Simulation summary

a-InGaZnO4 (cooling rate 3 K/ps), In atom (neighbours O at 2.14, 2.14, 2.17, 2.20 and 2.23 Å; nearest metal Zn at 3.13 Å; 2.63 Å from the defect) at interstitial H (charge +1; as a hydroxyl; nearest metals Ga at 2.3 Å, Ga at 2.4 Å, In at 2.6 Å, Ga at 3.0 Å and Ga at 3.0 Å) | HSE06 on r2SCAN geometries (remark: such values missed their lab check, which had only other elements; a learned potential made the glass) | C_Q(¹¹⁵In) 214 MHz | electric field gradient asymmetry parameter 0.42